optB88-vdW predicts that the (11-20) Nb$_{4}$GaC$_{2}$P surface in #187 (4.8 Å thick film) has a vacuum work function of 3.8 eV. r2SCAN+D3(BJ) predicts that oxygen at the fluorine position in elpasolite Rb$_{2}$NaTiF$_{6}$ (1 out of 24) (remark: doubtful: the cells may differ in a second way, such as a distortion that only some of them made, so their differences needn't come from the stated change) has a ΔE$_{sub}$ of -0.7 eV.